compound	space group	system	functional	⟨d_NN⟩ [Å]	minimum first-shell distance around Sn [Å]	longest center-to-vertex distance in the Sn coordination polyhedron [Å]
monoclinic Pd₄AuAgSn₄	Pm	strained +3% in shear between [100] and [010]	r²SCAN	2.706	2.631	3.074